DFT results

With HSE06, we obtain for tetragonal ScHfTaO₆ (No. 102) a calculated bandgap of 5.13 eV.

In the lab, CuGaS2 (I-42d) shows a band gap of 2.49 eV (chalcopyrite, direct). Calculations on chalcopyrite CuGaS2 (I-42d) with r2SCAN yield a calculated bandgap of 1.23 eV.

With DD-RSH-CAM with spin-orbit coupling, we obtain for Tl2HgCdInTa3O14 (C2/m) a calculated bandgap of 2.39 eV.

Calculations on tetragonal KLi₂VS₄ (No. 121) with HSE06 yield a calculated bandgap of 2.33 eV.

Calculations on orthorhombic Mn₃Fe₉Si₄ (No. 38) with r2SCAN yield a calculated bandgap of 0.00 eV.

Calculations on cubic K₈PdI₆ (No. 225) with HSE06 yield a calculated bandgap of 1.75 eV.

Calculations on orthorhombic K₂CuVSe₄ (No. 70) with HSE06 yield a calculated bandgap of 1.92 eV.

Calculations on Mg2HfTiO6 (Ibca) with r2SCAN+U yield a calculated bandgap of 3.69 eV.